Computed values

Formula	Method	B-C bond distance, center to ligand [Å]	B-N bond distance, center to ligand [Å]	q_IAO of the central B [e]	q_Bader(B), central atom [e]
gaseous BMe2(NMe2)	PBE0-D3(BJ)	1.579	1.405	0.32	2.05